Simulation summary

Calculations on the aqueous cleavage of the Ge-Ge bond of GeH2(GeH3)-GeH3 (a cluster model of germanium) by water (3 further explicit waters, in pure water, direct path with no adduct) with LC-ωPBE-D3(BJ)/SMD//B3LYP-D4 (remark: this method missed its lab check; rough, as its top isn't a saddle; ωB97M-V's barriers for Ge and SiGe are far above those from measured etch rates) yield a Gibbs free energy of activation ΔG‡ at 25 °C for the greatest climb from the reactants or any previously reached minimum of 185.7 kJ/mol and a log10 of the reaction rate per bond in 1/s from the Eyring equation for pure water at 25 °C of -19.7. With r2SCAN+rVV10, we obtain for MoO2Cl2 adsorbed on 4H-SiC(0001), with one OH on each top Si atom (coverage 1.02 per nm², intact) (remark: an idealized termination) a shortest O-H···O hydrogen bond length, from surface H to acceptor O of 2.04 Å, a largest change in Mo-O bond length on adsorption of 0.005 Å and a largest change in Mo-Cl bond length on adsorption of -0.004 Å. With optB88-vdW//rev-vdW-DF2, we obtain for the reaction iPr-amd* → CH3CH(CH3)NC(CH2)NCH(CH3)CH3* + H* on Si-terminated NiSi2(111) (iPr-amd: N,N'-diisopropylacetamidinate) (remark: the same calculation in rev-vdW-DF2 missed its lab check) an ETS − EIS, with the adsorbed reactant as initial state of 0.87 eV. With r2SCAN ΔSCF on r2SCAN+rVV10 geometries, we obtain for a C atom (in C4H9S; bonded to 3 H and C) of reacted BuSH (split into C4H9S (on Mo) and H (on Mo)) on clean Mo(110) (coverage = 0.89/nm2) (remark: its lab check passed, but had no case like this; other products may be lower; the hole is probably overscreened in this small cell) a BE(C 1s) relative to the Fermi edge with single-line experimental calibration of 284.79 eV. With PBEsol (partly with r2SCAN force constants) + T-matrix and Boltzmann transport, we obtain for substitutional Cr on the B site in c-BP (q = +1, S = 2/2, without phonon–carrier scattering, n_def = 1×10²⁰ cm⁻³) (remark: the same calculation in r2SCAN missed its lab check on dopants that give free carriers; leaves out scattering by the defect's spin or reorientation; from a small supercell, whose images affect the defect strongly) a relative decrease in lattice thermal conductivity κL at 300 K of 70 % and a thermal resistivity increment ΔW (300 K) of 4.8 m K/kW. Calculations on the band of the Si-Cl stretch of Cl bonded to Si (mixed with the motion of the slab's own bonds; the lower in wavenumber of 2 such; 7 modes per cell) on Si(100)-(2×1) with the dangling bond of each dimer atom saturated by Cl (simulation cell of 1.2 nm²) with r2SCAN+rVV10 yield a lower end of the band's harmonic frequency range of 529 1/cm and a highest harmonic frequency in the band of 553 1/cm. With rev-vdW-DF2, we obtain for the activated complex for hydrogen diffusion into the (111) face of iridium (between the most favorable on-surface site and the most favorable site in the first 2.15 Å below the surface, 1.7 H atoms/nm²) a vertical position of H above the clean surface's outermost atoms of -1.20 Å, a H–Ir NN distance of 1.63 Å and an AIM atomic charge q_H of -0.03 e. Calculations on CaRu2As2 in I4/mmm (r2SCAN structure) with r²SCAN yield an average Fermi velocity of 6.22 ×10⁵ m/s. With transition-state theory on r2SCAN+rVV10 (no better than guessing on published processes), we obtain for the initial uptake of tetrakis(dimethylamido)hafnium after the inhibitor butanethiol (100 Pa; a layer with a one-molecule gap in each cell wherever it stays) on bare (001) face of TiSi2 in the C54 structure versus a-HfO2 with an areal OH density of 6.7 nm⁻² (precursor partial pressure 10 Pa) (remark: this method missed its lab check on sticking probabilities; first steps on ideal surfaces, not a film's selectivity; one patch of a glass that a learned potential made; the slab has a lower form; this approach missed its lab check on selectivity; uptake on HfO2 is rough; uptake on TiSi2(001) is rough) a log10(rate on TiSi2(001) / rate on HfO2) at 150 °C of -29.4 and a log10(rate on TiSi2(001) / rate on HfO2) at 250 °C of -25.7. Calculations on a 5-layer stack of MoS2 in AbA BcB CaC AbA BaB stacking (stacking notation starts at the bottom, capitals mark anions) with LDA (remark: not checked against measurements) yield a calculated VBM–CBM gap of 0.76 eV. With B2GP-PLYP-D3(BJ)//ωB97X-D3(BJ), we obtain for the gas-phase dissociative electron attachment e⁻ + CoFCl2 → CoFCl⁻ + Cl (remark: not checked against measurements; spin-contaminated) a thermodynamic threshold (T = 0 K) of -0.39 eV. Calculations on gaseous RhO3 (name: rhodium trioxide) with ωB97M-V//ωB97X-D3(BJ) (remark: spin-contaminated) yield an electronic energy difference E(quartet) − E(doublet) of 0.53 eV. With r2SCAN+rVV10, we obtain for a Pca2_1 ZrO2 (011) slab in vacuum (8 cation layers) (polar along c, 1×2 lateral cell, O²⁻ excess on the positive face and equal deficit on the negative face, each 1 per 76 Å²) (remark: not checked against measurements) an effective coordination number CN_eff for cation plane 7, starting from the surface with positive polarization charge of 6.4 and an effective coordination number CN_eff for cation plane 8, starting from the surface with positive polarization charge of 5.0. Calculations on the Br–vacancy complex in Ru in P6_3/mmc with r²SCAN (remark: not checked against measurements; the small cell strains the interstitial, raising its energy) yield a log10 of the vacancy-to-host-atom ratio at which half of the bromine is trapped at 100 °C of -112.7, a log10 of the vacancy-to-host-atom ratio at which half of the bromine is trapped at 400 °C of -63.2 and a log10 of the vacancy-to-host-atom ratio at which half of the bromine is trapped at 800 °C of -40.2. With optB88-vdW//rev-vdW-DF2, we obtain for the surface reaction Si2H6_ad → SiH3SiH2_ad + H_ad on Si-terminated MoSi2(112) (tetragonal phase) in the presence of 7.3 coadsorbed O per nm² (A = 1.24 nm²) (remark: the same calculation in rev-vdW-DF2 missed its lab check on clean surfaces' barriers; the layer has a lower arrangement that the search missed; the surface itself rearranges; counts from the reactant's rearranged layer; may include a further rebuilding of the surface; a lower path may have been missed; any barrier to entering the layer is left out) a TS energy vs. gas-phase reactant of -0.13 eV. With PBEsol with a finer k-mesh on r2SCAN+rVV10 geometries, we obtain for ferroelectric orthorhombic (Pca2_1) Hf0.5Zr0.5O2(111) sandwiched between short-circuited Pt(111) electrodes (6 cation planes thick, ordered alloy, fcc Pt strained to fit the film, abrupt single-domain model, polarization counted from cubic fluorite, polarized from bottom to top, with one O vacancy just above cation plane 1 from the bottom (by its place in the cubic fluorite), on a site that is fourfold in the bulk, one per 45 Å², neutral cell) (remark: not checked against measurements; an electrode reconstructed) an energy of vacancy formation (uncorrected, O2 reservoir at 0 K) of 3.42 eV. Calculations on the reaction [C6H4N3]* + MoCl5 → Cl* + [C6H4N3]MoCl4 at a full inhibitor layer of benzotriazole (bound by benzotriazole + OH* → C6H4N3* + H2O; 2.1 per nm²) on a-SiO2 slab with 4.1 surface OH per nm² (supercell area of 1.45 nm²) with optB88-vdW//r2SCAN+rVV10 (remark: not checked against measurements; from a constrained structure, not a true saddle; one patch of a glass that a learned potential made; the slab has a lower form) yield a transition-state level, with the zero of energy at the separated reactants of 0.89 eV and an energy barrier with respect to the adsorbed state of 1.94 eV. Calculations on Al,F-codoped polar orthorhombic HfO2 (Pca2₁) with Al on 6.25% of cation sites and F on 3.12% of anion sites (zero stress, single Hf30Al2O62F2 SQS cell, homogeneous polarization switching with polar and spacer layers interchanged) with r2SCAN+rVV10 (remark: this method missed its lab check; real films switch at far lower fields) yield a forward intrinsic coercive field (maximum-slope estimate from the switching path) of 12.9 MV/cm and a backward intrinsic coercive field (maximum-slope estimate from the switching path) of 9.9 MV/cm. With ωB97M-V//ωB97X-D3(BJ), we obtain for the H⁺ + Ir + 2e⁻ channel in the electron ionization of gas-phase IrH (remark: not checked against measurements; includes a large, rough spin-orbit shift) a thermodynamic threshold (T = 0 K) of 16.48 eV. Calculations on the RhF6 + AlCl3 → RhF5 + AlCl3F reaction with all species adsorbed on Al/Rh-terminated RhAl(110) with optB88-vdW//rev-vdW-DF2 (remark: the same calculation in rev-vdW-DF2 missed its lab check; only an estimate, as no saddle converged; the top lies below the separated reactants or products) yield a barrier height from the separately adsorbed reactants of -1.67 eV. With r2SCAN+rVV10, we obtain for Pt(MeCp)Me3 adsorbed on amorphous Si3N4 with 4.3 NH2 and 4.3 NH per nm² (intact molecule, surface coverage 0.86 nm^-2) (remark: one small patch, and a learned potential made the glass; the surface is metastable, as it has a lower form) a min. nonbonded d(H···Si), H in adsorbate, Si in surface of 2.90 Å and a largest change in Pt-C bond length on adsorption of -0.020 Å. With r2SCAN+rVV10, we obtain for wurtzite Al0.67Sc0.33N carrying Ti on the cation sublattice at 2.08% site occupancy and C on the anion sublattice at 2.08% site occupancy (stress-free, single Al31Sc16TiCN47 special quasirandom structure, lowest-barrier path found without constraints for polarization reversal in 48 formula units) a V‡ per cation site of 23.34 Å³, a c/a ratio at the transition state of 1.509 and a calculated VBM–CBM gap (at the transition state) of 2.98 eV. With B3LYP-D4/C-PCM, we obtain for the transition state in the aqueous oxidation of the Al-Sb bond of Al(OH)2(H2O)-SbH2 (a cluster model of AlSb) by Br2 (3 further explicit waters, etchant at 1 mol/L, one-step oxidation; at this point: Sb-Br forms, Al-Sb breaks and Br-Br breaks) an internuclear distance of the scissile Al–Sb bond to the leaving group of 3.502 Å and a magnitude of the imaginary vibrational frequency of 100 1/cm. Calculations on an O atom (bonded to 1 Ga and 2 Zn; 2.62 Å from the defect) at an O vacancy (charge +2; the missing O was bonded to 2 In and 2 Zn; nearest metals Zn at 1.9 Å, Zn at 2.3 Å, In at 2.3 Å, In at 3.0 Å and Zn at 3.3 Å) in low-density amorphous InGaZnO4 (4.75 g/cm³) with HSE06 on r2SCAN geometries (remark: such values missed their lab check; a learned potential made the glass; the structure isn't a minimum in HSE06; includes a lasting rearrangement of the glass) yield a ¹⁷O QCC (C_Q) of 5.72 MHz.